Simulation summary

Q: What does HSE06 give for B on C's site next to vanadium (V, which isn't a vacancy) on Si's site in 4H-SiC in P63mc (4H polytype, charge -1, spin 1/2, on the quasi-cubic site of C and the quasi-cubic site of Si, about Cs symmetry, nucleus: C with 3 Si at 1.85 to 1.86 Å and 1 V at 1.97 Å, 1.97 Å from the atom with the most spin, mean of 2 alike) (remark: a mean over unlike nuclei or directions; sensitive to the k-mesh)?
A: The A_iso(¹³C) is -17.2 MHz, the ¹³C anisotropic hyperfine parameter b (A∥ = a + 2b) is 0.76 MHz, the Voronoi spin population of the atom is -0.008 electrons, the s contribution to the site's PAW-sphere spin magnetisation is -0.003 electrons and the atomic p spin population ρ_p (PAW sphere) is -0.015 electrons.

Task: estimate the r2SCAN on HSE06 geometries result for Ru on C's site in C in Fd-3m (charge -1, spin 1/2, about C3v symmetry, nucleus: C with 4 C at 1.52 to 1.55 Å, 4.03 Å from the atom with the most spin, mean of 3 alike) (remark: in a test radical the isotropic part was over 25% off the all-electron value).
Answer: A_iso(¹³C) 18.9 MHz and ¹³C anisotropic hyperfine parameter b (A∥ = a + 2b) 1.15 MHz